Computed values

We ran ωB97M-V//r2SCAN+rVV10 on the reaction O-H* + TiCp2Me2 → O-Ti(C5H5)2Me* + CH4 (first ligand exchange) on hydroxylated anatase TiO2(001), OH_t density = 4.7 nm⁻² (t = terminal) (1.28 nm² slab cell) (remark: r2SCAN+rVV10 missed its lab check on barriers) and found that its ΔE‡ (from the adsorbed state) is 0.51 eV, its apparent barrier referenced to separated reactants is -0.29 eV, its barrier for the back reaction of the adsorbed products is 2.24 eV and its maximum uphill energy along the full pathway through desorption, from any state to any later one is 0.51 eV. When an O atom (bonded to 4 In; 3.16 Å from the defect) at interstitial H (charge -1; as H on metal; nearest metals Zn at 1.9 Å, In at 1.9 Å, In at 2.1 Å, In at 3.1 Å and In at 3.2 Å) in amorphous In-Ga-Zn oxide (In:Ga:Zn = 3:1:1) is calculated with DFT-r2SCAN (remark: such values missed their lab check; a learned potential made the glass; usually not the lowest form at this charge; includes a lasting rearrangement of the glass), the ¹⁷O quadrupole coupling constant (C_Q) is 3.90 MHz and the asymmetry parameter η of the electric field gradient tensor is 0.48. We ran DD-PBE0 on a-In-Ga-Sn-O (In:Ga:Sn = 1:1:1) containing an H_i defect (site mean) (remark: a learned potential made the glass; not checked against measurements; leaves out levels buried in the valence band, so may be too shallow; some of its traps are shallow in r2SCAN, and may ionise in a larger cell) and found that its occupied Kohn–Sham defect level relative to the CBM, q = -1, hydroxyl beside two trapped electrons is -1.69 eV. We ran B3LYP-D4/C-PCM on the third transition state in the aqueous cleavage of the Si-N bond of Si(NHSiH3)2(NH2)-NHSiH3 (a cluster model of silicon nitride) by HO2⁻ (keeping its O-O bond) (3 further explicit waters, etchant at 1 mol/L, associative path; at this point: Si-N breaks) and found that its Si–N distance to the leaving group is 2.376 angstrom and its magnitude of the imaginary frequency ν‡ is 86 1/cm. When Sr and Hf co-doped wurtzite GaN (8.33% and 8.33% of cation sites, respectively) (no applied stress, one SQS realization with cell contents Ga40Sr4Hf4N48) is calculated with r2SCAN+rVV10 (remark: this method missed its lab check), the high-frequency dielectric constant perpendicular to the c axis is 5.77 and the optical dielectric constant along the c-axis is 5.95. When interstitial molecular N2 in amorphous indium zinc oxide (In:Zn = 2:1) (averaged over sites lining the voids) is calculated with DFT-r2SCAN (remark: a learned potential made the glass; not checked against measurements; a lower hop is often missed; one hop doesn't show how mobile it is), the lowest single-hop diffusion barrier for N2 (q = 0) is 1.35 eV. We ran harmonic transition-state theory on optB88-vdW//rev-vdW-DF2 on SiCl2I2* → SiCl2I* + I* on the Ni/Si-terminated NiSi(010) surface (lattice parameters b < a < c) (remark: the same calculation in rev-vdW-DF2 missed its lab check on barriers) and found that its log10(k1/s⁻¹), forward step, T = 200 °C is 11.0, its log10(k1/s⁻¹), forward step, T = 300 °C is 11.3, its log10(k1/s⁻¹), forward step, T = 400 °C is 11.5, its log10(k_rev/s⁻¹) at 300 °C, per site at unit coverages is -1.1 and its log10 of the reactive sticking coefficient at 300 °C is 0.0. When an ordered monolayer of the silanetriol C18H40O3Si (O-H* + R-Si(OH)3 → O-Si(OH)2R* + H2O, R = octadecyl) on Si(111), with one OH on each top Si atom (molecular coverage 3.13 nm⁻², 2 per periodic cell) is calculated with optB88-vdW on rev-vdW-DF2 geometries (remark: not checked against measurements; the silanes aren't cross-linked), the reaction energy per molecule relative to the uncoated surface and gas-phase molecules (negative = favorable) is -3.13 eV. When the reaction Rh(MeCp)(chd)* + O* → Rh(MeCp)* + cyclo[CH(O)CH2CH2CHCHCH]* on Rh(111) (chd: 1,3-cyclohexadiene) is calculated with harmonic transition-state theory on optB88-vdW//rev-vdW-DF2 (remark: the same calculation in rev-vdW-DF2 missed its lab check on barriers; only an estimate, as no saddle converged; further bonds break past the saddle), the common logarithm of the rate constant of the forward reaction in s⁻¹ per site, at 200 °C and unit coverages is -6.6, the common logarithm of the rate constant of the forward reaction in s⁻¹ per site, at 300 °C and unit coverages is -3.4, the common logarithm of the rate constant of the forward reaction in s⁻¹ per site, at 400 °C and unit coverages is -1.2 and the log10(k_rev/s⁻¹) at 300 °C, per site at unit coverages is -17.1. We ran PBE0-D3(BJ)/SMD//B3LYP-D4 on neutral Si–Ge bond hydrolysis in SiH2(GeH3)–GeH3 (SiGe cluster model) in water (neat H₂O, direct path not via an adduct, 4 added explicit H₂O) (remark: this method missed its lab check; the change with temperature is unreliable; ωB97M-V's barriers for Ge and SiGe are far above those from measured etch rates) and found that its log10(k_Eyring/s⁻¹) per bond at 80 °C in pure water is -7.0 and its log10(k_Eyring/s⁻¹) per bond at 160 °C in pure water is -5.0. When a nearest-neighbor Hf_Al–F_O pair in α-Al2O3 [R-3c] (charge +1, spin 1/2, about C1 symmetry, nucleus: Hf with 5 O at 1.99 to 2.12 Å and 1 F at 2.10 Å, part of the defect and with the most spin) is calculated with r2SCAN on HSE06 geometries (remark: hardly checked against measurements for such a metal; the orbital term is left out, and may be large; the isotropic part lacks core polarization), the isotropic hyperfine coupling constant of ¹⁷⁷Hf is 21.6 MHz and the ¹⁷⁷Hf dipolar HFC A_dip (A∥ = A_iso + 2A_dip) is -12.9 MHz. We ran RPBE//rev-vdW-DF2 on the reaction Ir(acac)(CO)2(g) + 27/4 O2(g) → Ir(s) + 7 CO2(g) + 7/2 H2O(g) (acac: acetylacetonate) (remark: this method missed its lab check, putting depositions too far uphill) and found that its ΔE_rxn (electronic) is -28.11 eV, its Gibbs reaction energy at 200 °C, all gases at 1 bar each is -29.51 eV, its Gibbs reaction energy at 300 °C, all gases at 1 bar each is -29.83 eV and its Gibbs reaction energy at 400 °C, all gases at 1 bar each is -30.14 eV. We ran r2SCAN+rVV10 on HfSSe (S/Hf/Se, bottom to top) atop monolayer SnS2, AbC BaC stacking (stacking order: bottom → top, anions: uppercase, in-plane lattices: strained to match) (remark: not checked against measurements) and found that its VBM at Γ relative to the vacuum level above is -6.119 eV, its proportion of the valence-band-edge state localised in layer 1 from the bottom is 0.00 %, its proportion of the valence-band-edge state localised in layer 2 from the bottom is 100 %, its vacuum-aligned CBM at M (top-side vacuum reference) is -5.242 eV, its wavefunction weight on layer 1 from the bottom at the conduction band edge Ec is 99 % and its wavefunction weight on layer 2 from the bottom at the conduction band edge Ec is 1 %. When the reaction NMe2* → MeN=CH2* + H* (ligand's decomposition on a metal; following HNMe2 → NMe2* + H) on adsorbate-free Pt(111) (1.07 nm² slab cell) is calculated with r2SCAN+rVV10 (remark: its electronic state is in doubt), the zero-point energy difference between transition state and initial state is -0.13 eV and the ZPE correction to the reaction energy is -0.06 eV. We ran DFT-r2SCAN on an O atom (bonded to 1 In and 2 Ga; 2.90 Å from the defect) at an O vacancy (charge 0; the missing O was bonded to 2 In, 1 Ga and 1 Zn; nearest metals In at 1.7 Å, Ga at 1.8 Å, In at 2.7 Å, Zn at 2.7 Å and Ga at 3.6 Å) in amorphous phase of In-Ga-Zn-O with 3:1:2 cation stoichiometry (remark: not checked against measurements; a learned potential made the glass; with the core hole its sign may differ) and found that its O 1s BE shift (initial state only) vs. mean O BE of the defect-free film is 0.01 eV and its initial-state oxygen 1s core-electron binding energy minus that of the same atom without the defect is -0.10 eV. We ran r2SCAN+rVV10 on a top Zr atom (originally bonded to 6 F) carrying 1 C2H5 (the surface has 1 F fewer) on amorphous ZrF4 (a-ZrF4) (lateral cell area of 1.39 nm²) (remark: one site of one small amorphous model) and found that its QTAIM charge of the Zr atom is 2.62 e, its total ligand charge from Bader analysis is -0.33 e, its displacement of the Zr atom away from the surface is -0.01 angstrom, its shortest zirconium–surface bond length is 2.14 angstrom and its remaining back-bond count of the Zr atom to the surface is 5.